Calculated properties

1. MgAl3 (space group Cmmm): PBEsol cell parameter a 5.810 Å, cell length b 8.164 Å, cell length c 2.955 Å, crystal density 2.494 g/cm3, mean NN distance 2.905 Å, minimum first-shell coordination distance d_min of Mg 2.905 Å
2. LuYAl2O6 (space group P4/mmm), at 8 GPa: PBEsol cell parameter a 3.616 Å, cell length c 7.232 Å, crystal density 7.266 g/cm3, mean NN distance 1.954 Å, minimum first-shell coordination distance d_min of O 1.796 Å, longest O bond length in the first coordination shell 1.820 Å
3. GeSi2N4 (space group P2_1/m): PBE cell parameter a 7.813 Å, cell length b 2.994 Å, cell length c 7.850 Å, crystal density 3.846 g/cm3, mean NN distance 1.763 Å, cell angle beta (conventional cell) 119.7 °
4. MoReS3Te (space group P3m1), -0.5% biaxial strain in the (0001) plane: PBE+D3(BJ) cell parameter a 3.160 Å, cell length c 12.72 Å, crystal density 7.637 g/cm3, mean NN distance 2.452 Å, minimum first-shell coordination distance d_min of Re 2.351 Å, longest Re bond length in the first coordination shell 2.351 Å